Simulation summary

r2SCAN predicts that AlAu4Ga3Zr4 in P-43m ([001] axis strained uniaxially by +3%) has a lowest photon energy hν with α ≥ 10 μm⁻¹ of 1.365 eV, a 589 nm reflectivity of 52.87 %, a real refractive index (589 nm) of 5.157, an optical extinction coefficient at a wavelength of 589 nm of 2.420 and an optical extinction coefficient at a wavelength of 193 nm of 2.072.

r2SCAN predicts that F3Sb in P6_3/mmc has a lowest photon energy hν with α ≥ 10 μm⁻¹ of 4.712 eV, a 589 nm reflectivity of 12.55 %, a real refractive index (589 nm) of 2.097, an optical extinction coefficient at a wavelength of 589 nm of 0.000 and an optical extinction coefficient at a wavelength of 193 nm of 1.096. As measured, F3Sb (Ama2) has a refractive index of 1.574 (at 589 nm, least principal value).

r2SCANh predicts that LuCuO3 in Pbcm has a lowest photon energy hν with α ≥ 10 μm⁻¹ of 2.409 eV, a 589 nm reflectivity of 27.27 %, a real refractive index (589 nm) of 3.186, an optical extinction coefficient at a wavelength of 589 nm of 0.004, a real refractive index (193 nm) of 1.771 and an optical extinction coefficient at a wavelength of 193 nm of 0.434.

M06-SX predicts that CsCl-type SrTe in Pm-3m (under 1 GPa) has a lowest photon energy hν with α ≥ 10 μm⁻¹ of 2.610 eV, a 589 nm reflectivity of 23.10 %, a real refractive index (589 nm) of 2.851, an optical extinction coefficient at a wavelength of 589 nm of 0.013, a real refractive index (193 nm) of 1.773 and an optical extinction coefficient at a wavelength of 193 nm of 2.304. Experimentally, SrTe (Fm-3m) at ambient pressure has a refractive index of 2.408 (at 589 nm).

r2SCAN+rVV10 predicts that GeH4 in C2/c has a lowest photon energy hν with α ≥ 10 μm⁻¹ of 3.378 eV, a 589 nm reflectivity of 16.08 %, a real refractive index (589 nm) of 2.338, an optical extinction coefficient at a wavelength of 589 nm of 0.040, a real refractive index (193 nm) of 1.546 and an optical extinction coefficient at a wavelength of 193 nm of 1.260.

GW (G₀W₀@r2SCAN) predicts that O6PbSc2Zr in R3 has a lowest photon energy hν with α ≥ 10 μm⁻¹ of 4.811 eV, a 589 nm reflectivity of 14.52 %, a real refractive index (589 nm) of 2.231, an optical extinction coefficient at a wavelength of 589 nm of 0.000, a real refractive index (193 nm) of 2.999 and an optical extinction coefficient at a wavelength of 193 nm of 1.179.

r2SCAN gives PbGe2SSe2 in Imm2 a lowest photon energy hν with α ≥ 10 μm⁻¹ of 1.450 eV, a 589 nm reflectivity of 48.58 %, a real refractive index (589 nm) of 4.724, an optical extinction coefficient at a wavelength of 589 nm of 1.996, a real refractive index (193 nm) of 1.129 and an optical extinction coefficient at a wavelength of 193 nm of 1.976.

HSE06 predicts that Cs2CdSbH in P21/m (on the lattice of Cs2CdAsH) has a lowest photon energy hν with α ≥ 10 μm⁻¹ of 2.218 eV, a 589 nm reflectivity of 26.78 %, a real refractive index (589 nm) of 3.132, an optical extinction coefficient at a wavelength of 589 nm of 0.187, a real refractive index (193 nm) of 1.636 and an optical extinction coefficient at a wavelength of 193 nm of 1.244.

HSE06 predicts that CdMg3O4 in Pmm2 has a lowest photon energy hν with α ≥ 10 μm⁻¹ of 4.454 eV, a 589 nm reflectivity of 7.170 %, a real refractive index (589 nm) of 1.731, an optical extinction coefficient at a wavelength of 589 nm of 0.000, a real refractive index (193 nm) of 1.763 and an optical extinction coefficient at a wavelength of 193 nm of 0.294.

HSE06 gives PbSrPBr in R3m a lowest photon energy hν with α ≥ 10 μm⁻¹ of 2.796 eV, a 589 nm reflectivity of 24.99 %, a real refractive index (589 nm) of 2.999, an optical extinction coefficient at a wavelength of 589 nm of 0.035, a real refractive index (193 nm) of 1.354 and an optical extinction coefficient at a wavelength of 193 nm of 1.897.

PBEsol predicts that CaNbO6V in Cm (strained +1.5% in shear between [010] and [100]) has a lowest photon energy hν with α ≥ 10 μm⁻¹ of 2.759 eV, a 589 nm reflectivity of 20.06 %, a real refractive index (589 nm) of 2.623, an optical extinction coefficient at a wavelength of 589 nm of 0.000, a real refractive index (193 nm) of 1.895 and an optical extinction coefficient at a wavelength of 193 nm of 1.389.

r2SCAN0 gives FeSi-type GeRu (remark: doubtful) a lowest photon energy hν with α ≥ 10 μm⁻¹ of 1.378 eV, a 589 nm reflectivity of 46.50 %, a real refractive index (589 nm) of 4.841, an optical extinction coefficient at a wavelength of 589 nm of 1.441, a real refractive index (193 nm) of 2.715 and an optical extinction coefficient at a wavelength of 193 nm of 2.203.

SCAN0 predicts that CdMgSe3Zn in P6_3mc (under 6 GPa) has a lowest photon energy hν with α ≥ 10 μm⁻¹ of 4.623 eV, a 589 nm reflectivity of 15.13 %, a real refractive index (589 nm) of 2.273, an optical extinction coefficient at a wavelength of 589 nm of 0.000, a real refractive index (193 nm) of 2.991 and an optical extinction coefficient at a wavelength of 193 nm of 1.120.

PBEsol predicts that CaNb2O8Ti in I-4m2 has a lowest photon energy hν with α ≥ 10 μm⁻¹ of 2.871 eV, a 589 nm reflectivity of 20.59 %, a real refractive index (589 nm) of 2.662, an optical extinction coefficient at a wavelength of 589 nm of 0.010, a real refractive index (193 nm) of 2.187 and an optical extinction coefficient at a wavelength of 193 nm of 1.519.

r2SCAN predicts that B2Cu2S3Se in Pc ([100] axis strained uniaxially by +1.5%) has a lowest photon energy hν with α ≥ 10 μm⁻¹ of 3.035 eV, a 589 nm reflectivity of 26.87 %, a real refractive index (589 nm) of 3.152, an optical extinction coefficient at a wavelength of 589 nm of 0.001, a real refractive index (193 nm) of 2.649 and an optical extinction coefficient at a wavelength of 193 nm of 1.175.

MGGAC gives OSr2Te in P4/nmm (under 2 GPa) a lowest photon energy hν with α ≥ 10 μm⁻¹ of 3.843 eV, a 589 nm reflectivity of 14.25 %, a real refractive index (589 nm) of 2.213, an optical extinction coefficient at a wavelength of 589 nm of 0.000, a real refractive index (193 nm) of 2.465 and an optical extinction coefficient at a wavelength of 193 nm of 1.266.